MACE-MPA-0 (machine-learned potential) gives AsCa₂Mg₂Sb₃Sr₂ (Cm) a Debye characteristic temperature from elastic data of 247.3 K. DFT (PBEsol) predicts that LuNbS4 (C2/c) (remark: without LO-TO splitting) has a highest Γ-point phonon frequency of 431 cm^-1. MEAM (force field) predicts that D022 Ni₃V (-0.75% biaxial strain in the (001) plane) has an energy relative to the unstrained structure of 1.579 meV/atom and an average of the two in-plane principal stresses (tension taken as positive) of -2.889 GPa. PET-MAD-S 1.6 (machine-learned potential) predicts that Y₂Zn₂Zr₃ (R3m) has a min. optical phonon freq. at Γ (imag. as negative) of 63.58 cm^-1. r2SCAN meta-GGA predicts that Al₆Cu₂Pt₃Ru (I4mm) has a heat of formation of -0.7 eV/atom. DFT (PBEsol) predicts that Al₄InN₅ (I-4) (remark: doubtful) has a hole effective mass (harmonic mean over directions) of 0.607 m_e. EAM (force field) predicts that Ag₂CoCu (P4/mmm) has an elastic tensor component C44 of 65.21 GPa, a Poisson's ratio νH in the Hill approximation of 0.355, a longitudinal sound velocity vl (polycrystalline) of 4.470 km/s, an isotropic aggregate VS of 2.117 km/s and a Debye characteristic temperature from elastic data of 290.3 K. EAM (force field) gives Ti₄W (I4/m) an arithmetic mean of the Voigt and Reuss shear moduli of 52.21 GPa, a Young's modulus E in the Hill approximation of 140.1 GPa, an elastic tensor component C11 of 220.5 GPa, an elastic tensor component C12 of 84.40 GPa, an elastic tensor component C13 of 129.4 GPa and an elastic tensor component C33 of 206.1 GPa. DFT-LDA predicts that AlI₆Rh (C2) (remark: without LO-TO splitting) has a highest Γ-point phonon frequency of 272 cm^-1. DFT-LDA predicts that AgAl₅ (P-62m) has a density of states within about 0.2 eV of the Fermi energy of 0.402 states/eV per atom. HSE06 hybrid DFT gives Ag₄CaPd (F-43m) (-1% biaxial strain in the (111) plane) a calculated VBM–CBM gap of 0.0 eV. DFT (PBEsol) predicts that Ba2IrNiO6 (Fm-3m) (+3% biaxial strain in the (001) plane) (remark: doubtful: two programs disagree under PBEsol) has a magnetic moment of 0.5 μ_B/atom. OFR2 predicts that GeSi (P-6m2) has a volume of 21 Å^3/atom. DFT (PBEsol) predicts that InAlSe2 (Cc) (remark: doubtful: it relaxed to a cell whose proportions differ from the given one's by over 8%) has a heat of formation of -0.6 eV/atom. r2SCAN+rVV10 gives PbPtS₃Te (P3m1) a heat of formation of -0.3 eV/atom. r2SCAN meta-GGA gives B2 InLa a density of states within about 0.4 eV of the Fermi energy of 0.603 states/eV per atom, an arithmetic mean of the Voigt and Reuss shear moduli of 21.22 GPa, a Young's modulus E in the Hill approximation of 55.93 GPa, an elastic tensor component C11 of 62.08 GPa, an elastic tensor component C12 of 45.87 GPa and an elastic tensor component C44 of 39.50 GPa.